## Cs3CoCl5 (space group I4/mcm, No. 140), (110) slab, Cs2Cl2-terminated, with Cs beneath, from the bulk band edges
r2SCAN+U+rVV10 results
valence band maximum below the vacuum level: 6.30 eV

## Rb2WBr6 (space group C2/m, No. 12), (20-1) slab, RbBr3-terminated, with W beneath, from the bulk band edges
HSE06 results
valence band maximum below the vacuum level: 5.74 eV

## Mg3ZnO4 (space group Pm-3m, No. 221), (310) slab, terminated by a half layer of Mg2O2, with MgZnO2 beneath, from the bulk band edges
r²SCAN results
valence band maximum below the vacuum level: 4.55 eV

## C8H4O4Sn (space group C2, No. 5), (001) slab, H-terminated, with H and C beneath, from the bulk band edges
r2SCAN+rVV10 results
valence band maximum below the vacuum level: 5.20 eV

## CuCd2InS4 (space group I-42m, No. 121), (001) slab, terminated by a half layer of Cd, with 2 S beneath, from the bulk band edges
HSE06 results
valence band maximum below the vacuum level: 5.38 eV

## YPS (space group Pnma, No. 62), (001) slab, S-terminated, with S and Y beneath, from the bulk band edges
HSE06 results
valence band maximum below the vacuum level: 5.85 eV

## KHgSbS3 (space group C2/c, No. 15), (111) slab, S-terminated, with Hg beneath, from the bulk band edges
r2SCAN+rVV10 results
valence band maximum below the vacuum level: 4.91 eV

## Ag2CuTaTe4 (space group P-42m, No. 111), (100) slab, terminated by a half layer of Ag, with 2 Te beneath, from the bulk band edges
r2SCAN+rVV10 results
valence band maximum below the vacuum level: 4.33 eV

## Ba3BiRuIrO9 (space group Cc, No. 9), (110) slab, terminated by a half layer of Ba2Bi2, with O, 2 O and 2 O beneath, from the bulk band edges
r²SCAN results
valence band maximum below the vacuum level: 2.96 eV

## TiSnS3 (space group Pnma, No. 62), (101) slab, Sn-terminated, with S and S beneath, from the bulk band edges
HSE06 results
valence band maximum below the vacuum level: 4.95 eV

## Zn2Mo3O8 (space group P63mc), (10-10) surface, ending in 2 O over Zn2O2, from the bulk band edges
r2SCAN+U results
valence band maximum below the vacuum level: 6.58 eV
experimental value: Zn2Mo3O8 (P63mc): ionisation energy 6.3 eV (polycrystalline film, unintentionally n-type)

## In2Se5 (space group C2/m, No. 12), (40-1) slab, Se-terminated, with Se and In beneath, from the bulk band edges
r2SCAN+rVV10 results
valence band maximum below the vacuum level: 5.79 eV